Simulation summary

H-Si(110) surface with each top Si atom singly terminated, etch step H(g) → H (on the site's own Si), with the surface's Si-Si (the named bond) parted (the first reaction of H• near the Si-Si back bond of (*Si)(*SiH)SiH2; once the site has reacted with 1 H2), in-plane cell area of 1.25 nm²
functional: r²SCAN+rVV10
length of the newly formed Si–H bond in the product: 1.48 angstrom